DFT results

An O atom (in O3Ru; bonded to Ru) of the adsorbed product of the step RuO4 → RuO3* + O* on bare Pt(111) (coverage 0.94 per nm²) was studied in r²SCAN on r²SCAN+rVV10 geometries (remark: the program warned about the relaxation's electronic state; the product may have lower forms), where its Bader charge of O (ground state) equals -0.59 e, its Bader charge of O (with the core hole, counting its charge) equals -0.50 e and its adsorbate's gain of Bader electrons with the core hole (which overstates the charge transfer) equals 0.95.

Within ωB97M-V//ωB97X-D3(BJ), the dissociation of gaseous SiOF(OH)⁺ into SiF(OH) and O⁺ (remark: not checked against measurements) is found to have a dissociation energy at 0 K of 8.23 eV.

Within scalar-relativistic r²SCAN, a neutral Ar atom interacting with a neutral Bi atom in vacuum (lowest electronic state found) is found to have a highest occupied orbital energy (3.5 Å apart) of -5.36 eV and a highest occupied orbital energy (3.75 Å apart) of -5.45 eV.

Within r²SCAN+rVV10, m-phase HfO₂ (P21/c) with a silicon content of 6.25% of all cations (stress-free, one quasi-random Hf30Si2O64 cell) is found to have a mean static permittivity (at fixed strain) of 17.0, a lowest principal static permittivity (at fixed strain) of 14.5, a middle principal static permittivity (at fixed strain) of 17.3 and a highest principal static permittivity (at fixed strain) of 19.3.

Within optB88-vdW//rev-vdW-DF2, the reaction MoCp(CO)2(NO)* → MoCp(CO)(NO)* + CO* on Mo(110) precovered with 11.4 O per nm² (1.75 nm² cell) (remark: the same calculation in rev-vdW-DF2 missed its lab check on clean surfaces' barriers; the layer rearranges into a higher form than its reference, and a lower one may exist; the layer has a lower arrangement that the search missed; the barrier may be too high, as the path starts above the reactants' lowest state) is found to have an activation barrier from the adsorbed reactant of 1.21 eV and a reverse activation barrier from the separately adsorbed products of 1.76 eV.

gaseous AlI3 (10 Pa in 100 Pa of N2) was studied in unimolecular rate theory on r²SCAN-D4//PBE0-D3(BJ) (remark: the same calculation in ωB97M-V missed its lab check on main-group rates; faster routes may be missing), where its log10 of an upper bound on the total one-step unimolecular decomposition rate in s⁻¹ (100 °C) equals -29.5, its log10 of an upper bound on the total one-step unimolecular decomposition rate in s⁻¹ (200 °C) equals -20.4, its log10 of an upper bound on the total one-step unimolecular decomposition rate in s⁻¹ (300 °C) equals -14.8 and its log10 of an upper bound on the total one-step unimolecular decomposition rate in s⁻¹ (400 °C) equals -10.9.

Within LDA, o-HfO₂:Zr (Pca2₁, 75% of cations) with the dopants filling successive neighbouring cation planes stacked along [010] (stress-free, Zr24Hf8O64 cell) (remark: not checked against measurements) is found to have a mean optical permittivity of 5.42.

gaseous CrO2Me2 (name: dimethyldioxochromium) was studied in PBE0-D3(BJ)//ωB97X-D3(BJ) (remark: not checked against measurements), where its vertical electron affinity equals 2.13 eV and its adiabatic electron affinity equals 2.65 eV.

Within ωB97M-V/C-PCM//B3LYP-D4 with no outer waters, the substitution of C₇H₆N₂ for H₂O in aqueous [Ni(H₂O)₆]²⁺ to form [Ni(C₇H₆N₂)(H₂O)₅]²⁺ (ligand, in any protonation state: benzimidazole) (remark: the same calculation in ωB97M-V/SMD missed its lab check) is found to have a log10 of the binding constant at 25 °C of 4.5.

C on Si's site next to interstitial C in 4H-SiC in P63mc (4H polytype, charge +2, Cs symmetry, local vibrational mode: the highest of 5, shared by the defect's C and C) was studied in PBEsol at r²SCAN's lattice, where its harmonic wavenumber equals 1409 cm-1.

A nearest-neighbor Hf_Si–Vac_Si pair in α-quartz silicon dioxide (charge 0) was studied in r2SCAN, where its Bader charge of Si (one atom 3.2 Å from the defect's centre) equals 3.21 e, its Bader charge of Si (one atom 3.3 Å from the defect's centre) equals 3.21 e, its Bader charge of Si (one atom 3.4 Å from the defect's centre) equals 3.21 e, its Bader charge of O (one atom 3.6 Å from the defect's centre) equals -1.62 e, its Bader charge of O (one atom 3.7 Å from the defect's centre) equals -1.61 e and its Bader charge of O (one atom 3.8 Å from the defect's centre) equals -1.61 e.

Within r²SCAN-D4//ωB97X-D3(BJ), the gas-phase dissociative ionization e⁻ + AsH2(OtBu) → AsH2⁺ + OtBu + 2 e⁻ (remark: not checked against measurements) is found to have a thermochemical threshold energy at 0 K of 12.25 eV.

A Si atom (bonded to 3 O at 1.61 to 1.62 Å and 1 Si at 2.32 Å; 1.4 Å from the defect's centre; 5.1 Å into the amorphous SiO2 from the interface) at an O vacancy (charge 0; 5.3 Å into the amorphous SiO2 from the interface) in a stack of SiO₂ film on the Si(001) substrate was studied in HSE06 ΔSCF (remark: atoms' shifts narrowly missed their lab check; one small model of the interface; the frozen core made Si's shifts 12% too large in test molecules; includes this model's interface dipole), where its core-level Si 2p binding-energy shift (relative to the mean line inside the Si without the defect) equals 3.28 eV.

Reacted PF5 (split into F4HOP (with OH from the slab, with no bond to the surface) and F (on Al)) on hydroxylated α-Al₂O₃(0001) (15.3 bridging OH/nm²) (coverage 0.73 per nm²) was studied in r²SCAN on r²SCAN+rVV10 geometries (remark: other products may be lower), where its shift of the vacuum level by the adsorbate (relative to the adsorbate-free surface) equals 0.85 eV.

the gas-phase dissociative ionization e⁻ + BMe2(PH3) → BMe2 + PH3⁺ + 2 e⁻ was studied in r²SCAN-D4//ωB97X-D3(BJ) (remark: not checked against measurements), where its thermochemical threshold energy at 0 K equals 10.68 eV.

A Ga atom (bonded to 3 C, and to O of the surface) of intact adsorbed GaEt3 on Ru(0001) with one hcp-bound O atom per four top-layer Ru atoms (2×2 periodicity) (coverage 0.99 per nm²) was studied in r²SCAN+rVV10 (remark: at best metastable, as a reacted form is lower), where its bond length Ga-C equals 2.00 Å, its bond length Ga-O (to the surface) equals 2.06 Å and its height above the adsorbate-free surface's top heavy atom equals 2.1 Å.

the gas-phase dissociative ionization e⁻ + Ir(Me-amd)(CO)2 → Ir(CO)2 + Me-amd⁺ (rearranged) + 2 e⁻ (Me-amd: N,N'-dimethylacetamidinato) was studied in ωB97M-V//ωB97X-D3(BJ) (remark: not checked against measurements), where its thermochemical threshold energy at 0 K equals 12.36 eV.

One Cl2 molecule in hydrogenated a-SiCN containing 21 atom % H (Si₄₆N₃₂C₂₆H₂₈ supercell) (at one cell's lowest site, centred 1.57 Å from the nearest atom of the undisturbed glass, closest contact Cl to N 2.03 Å) was studied in r²SCAN+rVV10 (remark: not checked against measurements; the glass is a bond-switching model; for the intact gas, which may also react with the glass; the gas is partly an ion, which semilocal DFT favours), where its solution energy (from the free gas, negative if bound) equals 1.54 eV and its zero-point correction to the solution energy equals 0.05 eV.

An In atom (bonded to 6 O; 2.75 Å from the defect) at interstitial H (charge +1; as a hydroxyl; nearest metals In at 2.4 Å, In at 2.6 Å, In at 2.8 Å, In at 2.9 Å and In at 3.4 Å) in amorphous indium gallium zinc oxide with an atomic ratio of In:Ga:Zn = 3:1:2 was studied in LAK on r²SCAN geometries (remark: such values missed their lab check, which had only other elements; a learned potential made the glass), where its quadrupole coupling C_Q of ¹¹⁵In equals -290 MHz.

Within PBE0-D3(BJ)/SMD//B3LYP-D4 with 12 explicit outer waters, the aqueous acid–base equilibrium [Hf(C₂H₅NO₂)(OH)₄(H₂O)] ⇌ [Hf(C₂H₄NO₂)(OH)₄]⁻ + H⁺ + H₂O (ligand, in any protonation state: glycinate) (remark: the same calculation in ωB97M-V/SMD missed its lab check; the method's mean absolute error on like measurements is 2.2 log units) is found to have a pKa at 25 °C of 4.4.

V_As at the (110) APB in cubic gallium(III) arsenide in F4̄3m (after sliding sideways from the ideal structure, charge +1) was studied in HSE06 on r²SCAN geometries (VASP) (remark: not checked against measurements; the reference site may not be converged), where its segregation energy (on the site nearest the fault plane, negative if bound) equals -0.978 eV.

The ligand transfer F* + AlCl(CH3)2 → CH3* + AlFCl(CH3), which hands CH3 to the added Al atom (originally bonded to 5 F) on α-AlF3(01-12) with one added AlF3 unit (1.92 nm² cell) was studied in RPBE//r²SCAN+rVV10 (remark: not checked against measurements), where its adsorption energy before reaction (negative if bound) equals -1.02 eV, its reaction energy (from the separated reactants to the separated products) equals -0.19 eV, its reaction energy (from the separated reactants to the adsorbed products, before desorption) equals -0.04 eV and its desorption energy of the gaseous product equals -0.15 eV.

Within rev-vdW-DF2, an ordered monolayer of the amine C10H6F17N (R-NH2 → RNH2*, R = 1H,1H,2H,2H-perfluorodecyl) on bare anatase TiO2(101) (2.07 molecules per nm², 2 per cell) (remark: not checked against measurements) is found to have a reaction energy per molecule (from the uncoated surface and the gas, negative if favourable) of -1.96 eV and a reaction energy per area (from the uncoated surface and the gas, negative if favourable) of -4.1 eV/nm².

tetragonal Zr₂Al in I4/mcm (r2SCAN structure) was studied in PBEsol + Boltzmann transport with a constant mean free path (remark: the same calculation in r2SCAN missed its lab check), where its apparent carrier density from the size of the mean Hall coefficient at 295 K equals 3.54 ×10²² cm⁻³ and its Hall mobility at 295 K per nm of mean free path equals 1.44 cm²/(V s).